Computed values

With HSE06, we obtain for Cr on Mo's site in free-standing monolayer 2H-MoTe2 (remark: such sites, shapes and spins missed their lab check) a d(Cr–Te) to the nearest neighbour at q = -2 of 2.67 Å and a Bader charge of the Cr atom in charge state -2 of 0.89 e.